PdZr2 (space group #12) by DFT (r2SCAN) → average of the 12 shortest interatomic distances from the Pd site 3.046 Å
IrPdAl4 (space group C2/m) by DFT (r2SCAN) → average of the 12 shortest interatomic distances from the Pd site 2.746 Å
Ag4CuPd (space group #12) by DFT (r2SCAN) → average of the 12 shortest interatomic distances from the Pd site 2.822 Å
Co2Ni2Pd (space group #12) by DFT-PBEsol → average of the 12 shortest interatomic distances from the Pd site 2.538 Å
GePd5 (space group #12) by DFT (r2SCAN) → average of the 12 shortest interatomic distances from the Pd site 2.810 Å